compound, space group, functional, excess enthalpy over a mechanical mixture of P4/mmm CrAu2Pd and P4/mmm CrNi2Pd [meV/atom], Poisson's ratio from the Hill-averaged bulk and shear moduli, polycrystalline longitudinal sound velocity [km s⁻¹], shear sound speed (polycrystalline) [km s⁻¹], elastic-constant Debye temperature T_D [K]
Pd2AuNi3Cr2, "Fmmm, no. 69", DFT (PBEsol), 57.63, 0.292, 5.382, 2.915, 413.0